Computed values

- ThSi2-type YSi2 [I41/amd], +3% biaxial strain in the (110) plane, other dimensions held: SCAN+rVV10 electronic DOS in a window of about ±0.2 eV centered on the Fermi energy 0.358 states/eV per atom, energy relative to the unstrained structure 18.97 meV per atom, average in-plane normal stress (+ tensile, − compressive) 5.551 GPa
- CaLi [Pm-3m, No. 221]: BEEF-vdW electronic DOS in a window of about ±0.2 eV centered on the Fermi energy 0.955 states/eV per atom, average Fermi velocity 5.236 10⁵ m/s
- CaAgIn [I4/mmm, No. 139], in the CaMgIn lattice: r²SCAN+SOC electronic DOS in a window of about ±0.2 eV centered on the Fermi energy 0.558 states/eV per atom
- Ru2GaAl [Fm-3m]: HISS electronic DOS in a window of about ±0.2 eV centered on the Fermi energy 0.568 states/eV per atom, average Fermi velocity 6.879 10⁵ m/s
- Ga₃AsSb₂ [P3m1, No. 156], under 8 GPa pressure: GAM electronic DOS in a window of about ±0.2 eV centered on the Fermi energy 0.023 states/eV per atom
- TiRu2Sn [Fm-3m], on the lattice of ZrRu2Sn: DFT (LDA) electronic DOS in a window of about ±0.2 eV centered on the Fermi energy 0.205 states/eV per atom, average Fermi velocity 1.993 10⁵ m/s
- Ir3Zn [Cmmm]: mBEEF electronic DOS in a window of about ±0.2 eV centered on the Fermi energy 0.790 states/eV per atom, average Fermi velocity 4.849 10⁵ m/s
- Pt₂Cd [P-3m1, No. 164], in the Pt₂Ag lattice: DFT (r2SCAN) electronic DOS in a window of about ±0.2 eV centered on the Fermi energy 0.477 states/eV per atom, average Fermi velocity 7.275 10⁵ m/s, Drude plasma energy ħω_p averaged over directions 6.875 eV, basal-plane Drude plasma energy ħω_p 7.698 eV, Drude plasma frequency for light polarized along c 4.828 eV, direction-averaged ρλ 8.467 10⁻¹⁶ Ω m²
- Ni₂CuSn [I4/mmm, No. 139]: SCAN electronic DOS in a window of about ±0.2 eV centered on the Fermi energy 0.571 states/eV per atom, average Fermi velocity 5.234 10⁵ m/s
- TiAl₂Si [Cmcm, No. 63]: hybrid DFT (HSE06) electronic DOS in a window of about ±0.2 eV centered on the Fermi energy 0.257 states/eV per atom
- ScTiAu₂ [Pmma, No. 51]: hybrid DFT (HSE06) (remark: doubtful: the cell isn't fully relaxed) electronic DOS in a window of about ±0.2 eV centered on the Fermi energy 0.519 states/eV per atom, degree of spin polarisation around E_F -7.04 %, largest atomic spin magnetic moment 1.202 μ_B
- Gd₂ScInO [P4/mmm, No. 123]: DFT (r2SCAN) (remark: not the ground state) electronic DOS in a window of about ±0.2 eV centered on the Fermi energy 0.395 states/eV per atom, degree of spin polarisation around E_F 20.58 %, largest atomic spin magnetic moment 7.003 μ_B
- full-Heusler MnCo₂Al: WC electronic DOS in a window of about ±0.2 eV centered on the Fermi energy 0.533 states/eV per atom, average Fermi velocity 1.646 10⁵ m/s, degree of spin polarisation around E_F 83.54 %, largest atomic spin magnetic moment 2.574 μ_B
- TiRhAl2 [P4mm]: DFT-PBEsol electronic DOS in a window of about ±0.2 eV centered on the Fermi energy 0.772 states/eV per atom, average Fermi velocity 2.336 10⁵ m/s, elastic stiffness constant C11 144.6 GPa, elastic stiffness constant C12 158.3 GPa, elastic stiffness constant C13 133.7 GPa, elastic stiffness constant C33 166.6 GPa
- TiAgCuSn [F-43m], on the lattice of TiRhCuSn: DFT (LDA) (remark: doubtful) electronic DOS in a window of about ±0.2 eV centered on the Fermi energy 0.919 states/eV per atom, average Fermi velocity 2.441 10⁵ m/s, largest atomic spin magnetic moment 0.000 μ_B
- Sr₂InO₄ [I4/mmm, No. 139]: DFT-PBEsol electronic DOS in a window of about ±0.2 eV centered on the Fermi energy 1.044 states/eV per atom, Voigt–Reuss–Hill shear modulus 43.22 GPa, polycrystalline Young's modulus (Hill) 113.2 GPa, elastic stiffness constant C11 179.5 GPa, elastic stiffness constant C12 39.33 GPa, elastic stiffness constant C13 63.94 GPa
- Cr3Si-type V₃Pt, +2.4% biaxial strain parallel to (001): DFT-PBEsol electronic DOS in a window of about ±0.2 eV centered on the Fermi energy 1.452 states/eV per atom, energy relative to the unstrained structure 21.69 meV per atom, average in-plane normal stress (+ tensile, − compressive) 10.29 GPa
- LaAu2ZnAl2 [P-3m1]: WC electronic DOS in a window of about ±0.2 eV centered on the Fermi energy 0.533 states/eV per atom
- MnPd₅P [P4/mmm, No. 123]: AM05 electronic DOS in a window of about ±0.2 eV centered on the Fermi energy 0.288 states/eV per atom, degree of spin polarisation around E_F 47.74 %, largest atomic spin magnetic moment 3.893 μ_B
- Ta₂Si₃C₄Ge [I-4m2, No. 119], -3% biaxial strain parallel to (110): hybrid DFT (HSE06) electronic DOS in a window of about ±0.2 eV centered on the Fermi energy 0.409 states/eV per atom, average in-plane normal stress (+ tensile, − compressive) -8.016 GPa
- Nb₄Mo [I4/m, No. 87], +0.5% biaxial strain parallel to (001): DFT-PBEsol electronic DOS in a window of about ±0.2 eV centered on the Fermi energy 1.102 states/eV per atom, energy relative to the unstrained structure 0.561 meV per atom, average in-plane normal stress (+ tensile, − compressive) 1.272 GPa
- AuCd-type MoPt, uniaxial [001] strain of +0.5%: hybrid DFT (HSE06) electronic DOS in a window of about ±0.2 eV centered on the Fermi energy 0.396 states/eV per atom, average Fermi velocity 5.865 10⁵ m/s, energy relative to the unstrained structure 0.512 meV per atom, uniaxial tensile stress (negative in compression) 2.231 GPa
- rock-salt LaO [Fm-3m]: DFT-PBEsol electronic DOS in a window of about ±0.2 eV centered on the Fermi energy 0.498 states/eV per atom, average Fermi velocity 7.056 10⁵ m/s, Drude plasma energy ħω_p averaged over directions 6.731 eV, direction-averaged ρλ 8.533 10⁻¹⁶ Ω m²
- Nb₅Ag [Cmmm, No. 65], uniaxial [100] strain of -3%: DFT (r2SCAN) electronic DOS in a window of about ±0.2 eV centered on the Fermi energy 0.953 states/eV per atom, energy relative to the unstrained structure 7.025 meV per atom, uniaxial tensile stress (negative in compression) -4.307 GPa